Calculated properties

[hybrid DFT (HSE06)] O vacancy in the near-interface region of a SiO2/Si3N4 heterostructure, d = 0.2 Å from interface 1 into a-Si3N4, local coordination 2 × Si (remark: one site in one model; the carrier is trapped on other atoms nearby; this method missed its lab check): vertical level above valence band of amorphous Si3N4 (charge -1 to 0) = 1.89 eV, relaxation energy after the vertical transition (charge -1 to 0) = 1.56 eV, mass-weighted displacement ΔQ between the charge states (0/-1) = 3.5 amu^½ Å